First-principles data

compound & symmetry & system & method & result \\
\hline
monoclinic Al1 As6 B5 & Pm & +3% equibiaxial strain in (100) & rev-vdW-DF2 & unit-cell edge length a 6.045 Å; length of lattice vector b 3.596 Å; lattice constant c 8.893 Å; ρ 4.558 g/cm^3; nearest-neighbor distance averaged over all atoms 2.142 Å; minimum distance from As to its nearest neighbors 2.067 Å \\
trigonal Mo1 W2 & P$\bar{3}$m1 & - & DFT-PBE & unit-cell edge length a 4.495 Å; lattice constant c 2.752 Å; ρ 15.98 g/cm^3; nearest-neighbor distance averaged over all atoms 2.751 Å \\